DFT results

We ran LAK on r²SCAN geometries on an In atom (bonded to 6 O; 4.00 Å from the defect) at an O vacancy holding one H (charge -1; as H on metal; the missing O was bonded to 2 Ga and 1 Zn; nearest metals Ga at 1.6 Å, Zn at 1.6 Å, Ga at 1.9 Å, Zn at 3.6 Å and Ga at 3.8 Å) in InGaZnO4 in the amorphous phase (remark: such values missed their lab check, which had only other elements; a learned potential made the glass; metals trap two of the electrons, and in HSE06 such forms are almost never as stable as charge +1; includes a lasting rearrangement of the glass) and found that its quadrupole coupling constant C_Q of ¹¹⁵In is 151 MHz.
When an In atom (bonded to 5 O; 3.46 Å from the defect) at an O vacancy holding two H (charge 0; as two H on metals; the missing O was bonded to 3 In and 1 Zn; nearest metals In at 2.0 Å, In at 2.5 Å, Zn at 2.5 Å, In at 2.7 Å and In at 2.8 Å) in amorphous InGaZnO_x (In/Ga/Zn molar ratio 5/1/3) is calculated with LAK on r²SCAN geometries (remark: such values missed their lab check, which had only other elements; a learned potential made the glass; includes a lasting rearrangement of the glass), the quadrupole coupling constant C_Q of ¹¹⁵In is -175 MHz.
When an In atom (bonded to 5 O; 3.91 Å from the defect) at interstitial H (charge +1; as a hydroxyl; nearest metals Zn at 2.5 Å, In at 2.5 Å, Zn at 2.7 Å, In at 2.8 Å and Ga at 3.5 Å) in amorphous InGaZnO_x (In/Ga/Zn molar ratio 3/1/2) is calculated with LAK on r²SCAN geometries (remark: such values missed their lab check, which had only other elements; a learned potential made the glass; includes a lasting rearrangement of the glass), the quadrupole coupling constant C_Q of ¹¹⁵In is 161 MHz.
When an In atom (bonded to 5 O at 2.05 to 2.30 Å) in amorphous InGaZnO_x (In/Ga/Zn molar ratio 4/1/1) (quenched sample no. 4, free of defects) is calculated with DFT-r2SCAN (remark: such values missed their lab check, which had only other elements; a learned potential made the glass; the sign means little, as η is near 1), the quadrupole coupling constant C_Q of ¹¹⁵In is 275 MHz and the electric field gradient asymmetry parameter is 0.92.